Calculations on ordered Ge$_{0.5}$Si$_{2.5}$N$_{4}$ (R$\bar{3}$m, #166) with SevenNet-0+D3(BJ) (machine-learned potential) yield an average volume per atom of 8.6 Å3/atom. Calculations on VPt$_{2}$Si$_{3}$ (Pmc2$_{1}$, #26) (-2.4% biaxial strain in the (001) plane) with r2SCAN yield an average volume per atom of 13.8 Å3/atom.